Calculated properties

formula  symmetry  system  method  formation enthalpy [eV per atom]
TbZnGe  P63/mmc  -  r²SCAN+rVV10  -0.8
YAM (Y4Al2O9)  -  -  HSE06 hybrid DFT  -3.5
Zr23TcN12  Pmm2  NSP calculation  r2SCAN meta-GGA  -1.3
thortveitite-type In2Si2O7  -  -  r2SCAN meta-GGA  -2.5
Li2CeP2  P-3m1  -  r2SCAN meta-GGA  -1.1
CsAlTe3  P21/c  -  r²SCAN+rVV10  -0.8
BiRuTe  P21/c  -  r²SCAN+rVV10  -0.2
CuUF6  R-3  -  r²SCAN+rVV10  -3.2